DFT results

Task: estimate the PBEsol result for Ge substituting for Rh at the Σ5 (310)[001] symmetric tilt grain boundary in RhAl with the CsCl structure (one solute atom per 0.84 nm²) (remark: not checked against measurements).
Answer: segregation energy from a substitutional site in bulk RhAl (negative if bound) (most stable site) -2.08 eV

Q: What does rev-vdW-DF2//r2SCAN+rVV10 give for the etch step (*N)2(*NH)SiH + HF(g) → (*N)2SiHF···*NH2 (HF adding across the Si-N back bond (to *NH)) on β-Si3N4(0001) with 6.0 NH2 and 6.0 NH per nm² (1.50 nm² cell) (remark: r2SCAN+rVV10 missed its lab check on barriers; a higher saddle may lie on the way)?
A: The activation barrier (from the adsorbed state) is 1.12 eV.

Q: What does ωB97M-V//ωB97X-D3(BJ) give for gaseous VCl3(NEt2) (name: trichloro(diethylamido)vanadium)?
A: The V 3d share of the extra electron's orbital in the relaxed anion is 57 %, the N 2p share of the extra electron's orbital in the relaxed anion is 21 %, the Cl 3p share of the extra electron's orbital in the relaxed anion is 14 % and the root-mean-square radius of the extra electron's orbital in the relaxed anion is 1.6 Å.

Q: What does r2SCAN+rVV10 give for a surface Pt atom (bonded to 9 Pt, and to Si of the adsorbate; 0.2 Å above the adsorbate-free surface's top heavy atom) beside the adsorbed product of the step SiCl4 → SiCl3* + Cl* on Pt(111) (clean surface) (coverage 0.94 per nm²) (remark: the program warned about the relaxation's electronic state; the product may have lower forms)?
A: The shortest bond length Pt-Pt is 2.71 Å, the longest bond length Pt-Pt is 2.89 Å and the bond length Pt-Si (to the adsorbate) is 2.25 Å.

Q: What does r2SCAN give for Be on Ru's site in amorphous Ru50Ti50 (mean over sites) (remark: not checked against measurements; a learned potential made the glass; sites were chosen for an easy hop of the host's atom)?
A: The binding energy to a neighbouring Ru vacancy (positive if they attract) is -0.37 eV and the barrier to hop into a neighbouring Ru vacancy is 0.51 eV.

Q: What does B3LYP-D4/C-PCM with no outer waters give for aqueous [Sn(H2PO4)2(OH)2(H2O)2] (octahedral, singlet, ligand bound by 2 phosphoryl O, protonated at phosphoryl O ×4; ligand, in any protonation state: phosphate)?
A: The O-H bond length of the most positive H is 0.975 Å, the zero-point energy is 404.6 kJ/mol and the coordination number of Sn is 6.

Task: estimate the ωB97M-V/SMD//B3LYP-D4 result for Si–N bond cleavage by F⁻ in the silicon nitride cluster model Si(NH2)3-NH2 in aqueous solution (1 further explicit water, etchant at 1 mol/L, associative path) (remark: this method missed its lab check; the change with temperature is unreliable; with so few waters the barrier may be far off; ωB97M-V's Si-N barriers are far below those from measured etch rates).
Answer: Gibbs energy barrier at 80 °C (largest rise from the reactants or any minimum reached first) 61.3 kJ/mol and log10 of the Eyring rate per bond in s⁻¹ (80 °C, 1 mol/L of etchant) 3.8

Task: estimate the LAK on r2SCAN geometries result for an O atom (bonded to 2 Ga and 2 Zn; 3.02 Å from the defect) at an O vacancy (charge 0; the missing O was bonded to 2 Ga and 1 Zn; nearest metals Ga at 1.3 Å, Zn at 1.8 Å, Ga at 2.4 Å, Ga at 2.9 Å and Zn at 3.5 Å) in non-crystalline Ga-Zn oxide of metal composition Ga:Zn = 5:1 (remark: such values missed their lab check; a learned potential made the glass).
Answer: quadrupole coupling C_Q of ¹⁷O 2.49 MHz

Task: estimate the RPBE on r2SCAN geometries result for Sn on Zr's site in ZrC (Fm-3m) (rich limits set by the pure elements or spontaneous vacancies, ignoring other compounds) (remark: not checked against measurements).
Answer: solution energy (Zr-rich, Sn from bulk Sn) 4.75 eV and solution energy (C-rich, Sn from bulk Sn) 3.87 eV

Task: estimate the r2SCAN result for B_Ga at the As core of the perfect 60° dislocation in cubic gallium(III) arsenide (F-43m) (Burgers vector 1/2⟨110⟩, line along ⟨110⟩, glide plane (111), core structure: glide set, with a 5/7 ring and a single period, one defect per 16.0 Å of line) (remark: this method missed its lab check in Si).
Answer: binding energy to the dislocation (positive if they attract, Fermi level 0.16 eV above the valence band) 0.62 eV and binding energy to the dislocation (positive if they attract, Fermi level 0.72 eV above the valence band) 0.62 eV

Task: estimate the BEEF-vdW on rev-vdW-DF2 geometries result for an ordered monolayer of the amine C6H7N (R-NH2 → RNH2*, R = phenyl) on clean Ta-terminated θ-TaN(0001) (remark: not checked against measurements; the uncoated surface has a lower, rebuilt form; a small difference, which magnifies errors; at one density or more, a ring has leant over, and binds through its carbons).
Answer: reaction energy per added molecule (on going from 3.36 to 3.84 per nm², negative if favourable) 1.3 eV and reaction energy per added molecule (on going from 3.84 to 4.48 per nm², negative if favourable) -0.9 eV

Task: estimate the ωB97X-D3(BJ) result for the insertion Sn(CH3)4(g) + SiF2(g) → Sn(SiF2CH3)(CH3)3(g).
Answer: Sn-C distance (reacting bond in the first reactant) 2.14 Å, Sn-C Mayer bond order (reacting bond in the first reactant) 1.02 and Hirshfeld charge on the Sn in the first reactant 0.52 e

Q: What does RPBE//rev-vdW-DF2 give for AlH2 adsorbed on Al/Cu-terminated θ-CuAl2(101) (remark: the same calculation in rev-vdW-DF2 missed its lab check)?
A: The formation energy (against Al(s) and H2(g)) is 0.17 eV.

Q: What does r2SCAN+rVV10 give for the reaction Sn* + 4 F* + 2 CH3SH(g) → Sn vacancy + SnF2(SCH3)2(g) + 2 HF(g) at a top Sn atom (originally bonded to 5 O and 1 F) on rutile-structured SnO2(110) after surface fluorination to 9.3 F/nm² (1.29 nm² cell) (remark: this method missed its lab check on which materials etch; sensitive to the slab's thickness)?
A: The overall reaction energy per atom removed is 5.43 eV.

Task: estimate the r2SCAN result for an O atom (bonded to 2 Ga and 1 Zn; 3.92 Å from the defect) at an O vacancy holding one H (charge +1; as H on metal; the missing O was bonded to 1 Ga and 2 Zn; nearest metals Ga at 1.7 Å, Zn at 2.0 Å, Zn at 2.1 Å, Ga at 3.0 Å and Zn at 3.4 Å) in non-crystalline Ga-Zn oxide of metal composition Ga:Zn = 1:2 (remark: not checked against measurements; a learned potential made the glass; without the cell's charged background, about 0.2 eV higher per unit of positive charge; with the core hole its sign may differ).
Answer: initial-state O 1s binding-energy shift (relative to its element's mean in the defect-free film) 0.07 eV and initial-state O 1s binding-energy shift (relative to the same atom without the defect) 0.01 eV

Task: estimate the HSE06 result for the Ar interstitial in magnesium aluminum oxide spinel (remark: not converged with the cell's size; a lower state may be missing; the carriers may be the host's own; a charge may not be stable; this method missed its lab check on levels).
Answer: emission width at 300 K (electron capture at charge +1) 1.03 eV

Q: What does HISS give for a Si-centred dangling bond with mixed Si₂Ge back-bonding near SiO2 on Si-strained Si0.75Ge0.25(110) (0.8 Å into the Si0.75Ge0.25 from interface 2, total charge +1, reaction: Si-H + H on an anion → bare Si + H2) (remark: one path at one site in one model; the H2 is bound to the site; the reactants have a lower arrangement; the same calculation in HSE06 missed its lab check)?
A: The energy of the initial state relative to the neutral dangling bond alone, H2 in the gas and a hole at the valence edge of Si0.75Ge0.25 is -0.42 eV.

Q: What does HSE06 give for Ge on the Al site next to La on the Al site in α-aluminum oxide (charge +2, spin 1/2, about C1 symmetry, nucleus: O with 4 Al at 1.84 to 1.98 Å, 2.74 Å from the atom with the most spin)?
A: The principal ¹⁷O hyperfine value (smallest in size) is 0.67 MHz, the principal ¹⁷O hyperfine value (middle in size) is 0.70 MHz, the principal ¹⁷O hyperfine value (largest in size) is -13.8 MHz and the core-polarization part of the isotropic ¹⁷O hyperfine coupling is 3.82 MHz.

Task: estimate the LAK on r2SCAN geometries result for a Ga atom (neighbours O at 1.90, 1.95, 1.95 and 2.01 Å; H at 1.59 Å; nearest metal Ga at 2.92 Å; 1.59 Å from the defect) at interstitial H (charge -1; as H on metal; nearest metals Ga at 1.6 Å, Zn at 2.5 Å, Zn at 3.0 Å, Zn at 3.1 Å and Zn at 3.2 Å) in amorphous Ga-Zn oxide (Ga:Zn = 2:1) (remark: such values missed their lab check; a learned potential made the glass; usually not the lowest form at this charge).
Answer: quadrupole coupling C_Q of ⁷¹Ga 16.6 MHz and field-gradient asymmetry η 0.51

Task: estimate the PBEsol result for the band of the rock of CH3 bonded to three Mo (mixed with the symmetric Mo-C stretch of CH3 bonded to three Mo; the lower in wavenumber of 2 such; one mode per cell) at the reacting site after the step GaMe3 → GaMe2* + Me* on bare Mo(110) (1.1 nm² cell) (remark: not checked against measurements; the product may have lower forms).
Answer: infrared intensity (per cell, field normal to the surface) 0.2 km/mol

Task: estimate the r2SCAN+rVV10 result for a short-circuited V(111)/Hf0.5Zr0.5O2(001)/V(111) capacitor with a polar Pca2_1 film (8 cation planes thick, ordered alloy, bcc V strained to fit the film, abrupt single-domain model, polarization counted from cubic fluorite, at the interface that the polarization points away from) (remark: not checked against measurements; an electrode reconstructed).
Answer: areal density of contacts from the film's Zr to the electrode's V 17.7 per nm², shortest length of contacts from the film's Zr to the electrode's V 2.93 Å and mean length of contacts from the film's Zr to the electrode's V 3.37 Å

Task: estimate the optB88-vdW//rev-vdW-DF2 result for adsorbed CH3 on Ir(211) bearing 1.6 preadsorbed 1,1,1,5,5,5-hexafluoroacetylacetonate (hfac) groups per nm² (1.82 nm² cell, hfac: hexafluoroacetylacetonate) (remark: the same calculation in rev-vdW-DF2 missed its lab check on clean surfaces; the clean surface's cell may differ in width).
Answer: change in adsorption energy from the clean surface (positive if weaker) -0.06 eV

Task: estimate the PBEsol on r2SCAN geometries result for Bi on Co's site in CoSi2 (Fm-3m) (remark: not checked against measurements).
Answer: solution energy (against bulk Bi and bulk Co) 5.24 eV

Task: estimate the r2SCAN result for Si at the Σ17 (530)/[001] STGB of body-centered cubic W (substituting for W 1.6 Å from the boundary plane, one solute atom per 0.88 nm²) (remark: this method missed its lab check).
Answer: segregation energy from a substitutional site in bulk W (negative if bound) -1.01 eV

Task: estimate the r2SCAN-D4/SMD//B3LYP-D4 result for the aqueous cleavage of the Si-N bond of SiH3-NHSiH3 (a cluster model of hydrogen-rich nitride or polysilazane) by F⁻ (3 further explicit waters, etchant at 1 mol/L, associative path) (remark: this method missed its lab check; the change with temperature is unreliable; rough, as its top isn't a saddle; ωB97M-V's Si-N barriers are far below those from measured etch rates).
Answer: log10 of the Eyring rate per bond in s⁻¹ (80 °C, 1 mol/L of etchant) 0.7

Task: estimate the r2SCAN result for a Ga atom (bonded to 6 O; 3.80 Å from the defect) at an O vacancy holding one H (charge +1; as H on metal; the missing O was bonded to 3 Ga; nearest metals Ga at 2.0 Å, Ga at 2.0 Å, Ga at 2.2 Å, Ga at 3.1 Å and Ga at 3.3 Å) in amorphous-phase Ga2O3 (remark: not checked against measurements; a learned potential made the glass; without the cell's charged background, about 0.2 eV higher per unit of positive charge; with the core hole its sign may differ).
Answer: initial-state Ga 1s binding-energy shift (relative to its element's mean in the defect-free film) -0.27 eV and initial-state Ga 1s binding-energy shift (relative to the same atom without the defect) 0.07 eV

Q: What does r2SCAN give for an In atom (bonded to 6 O; 3.89 Å from the defect) at an O vacancy holding two H (charge 0; as two H on metals; the missing O was bonded to 4 In; nearest metals In at 2.1 Å, In at 2.3 Å, In at 2.4 Å, In at 2.8 Å and Zn at 3.7 Å) in amorphous In-Zn oxide (In:Zn = 2:1) (remark: not checked against measurements; a learned potential made the glass; with the core hole its sign may differ)?
A: The initial-state In 1s binding-energy shift (relative to its element's mean in the defect-free film) is 0.14 eV and the initial-state In 1s binding-energy shift (relative to the same atom without the defect) is 0.00 eV.

Task: estimate the r2SCAN result for one impact of a neutral 25 eV Ar atom on two-dimensional WSe2 monolayer (incident along the normal, on a line that passes 1.12 Å from Se at the top and 1.16 Å from W 1.7 Å below the top, slab at 0 K, at the moment of the greatest force on the projectile) (remark: not checked against measurements; one trajectory, not a mean).
Answer: potential energy (relative to the slab at rest and the projectile far away) 12.19 eV

Task: estimate the ωB97M-V/C-PCM//B3LYP-D4 result for the Si-Si bond-breaking attack of OH⁻(aq) on the SiH2(SiH3)-SiH3 cluster model of silicon (4 further explicit waters, etchant at 1 mol/L, associative path) (remark: this method missed its lab check).
Answer: Gibbs energy of the reactant complex relative to the separated reactants (25 °C) 34.8 kJ/mol, Gibbs energy of the first transition state relative to the separated reactants (Si-O forms, 25 °C) 43.7 kJ/mol, Gibbs energy of the first intermediate relative to the separated reactants (adduct, 25 °C) 30.8 kJ/mol, Gibbs energy of the second transition state relative to the separated reactants (Si-Si breaks, 25 °C) 48.7 kJ/mol, Gibbs energy of the second intermediate relative to the separated reactants (with the bond broken and a new group on the center, 25 °C) 33.1 kJ/mol and Gibbs energy of the third transition state relative to the separated reactants (H transfer, 25 °C) 40.0 kJ/mol

Task: estimate the r2SCAN result for an O atom (bonded to 2 In and 2 Zn; 3.37 Å from the defect) at an O vacancy (charge +2; the missing O was bonded to 1 In and 2 Zn; nearest metals Zn at 2.0 Å, In at 2.1 Å, Zn at 2.4 Å, Zn at 3.4 Å and Zn at 3.4 Å) in non-crystalline In-Zn oxide of metal composition In:Zn = 1:1 (remark: not checked against measurements; a learned potential made the glass; includes a lasting rearrangement of the glass; without the cell's charged background, about 0.2 eV higher per unit of positive charge; with the core hole its sign may differ).
Answer: initial-state O 1s binding-energy shift (relative to its element's mean in the defect-free film) 0.35 eV and initial-state O 1s binding-energy shift (relative to the same atom without the defect) 0.22 eV

Q: What does PBEsol give for CdTe (F-43m) (in shear on (001) along [100], other stresses relaxed)?
A: The true shear stress (at 28% shear strain) is 4.01 GPa.

Task: estimate the r2SCAN+rVV10 result for the reaction Si-N + H2 → Si-H + H-N of one molecule with one Si-N bond in vitreous Hf2Si2O5N2 (at one 1.71 Å bond picked for a low transition state, with the attacked Si bonded to 2 O and 2 N, and the leaving N to 1 Si and 3 Hf at angles of 84°, 123° and 134° to the bond, at the transition state) (remark: a learned potential made the glass; other bonds change too; the attacked bond doesn't fully break; a higher saddle may lie on the way).
Answer: distance from the attacked Si to the leaving N 1.78 Å, distance from the attacked Si to the molecule's attacking H 2.25 Å, distance from the molecule's attacking H to the transferred H 1.73 Å and distance from the leaving N to the transferred H 1.05 Å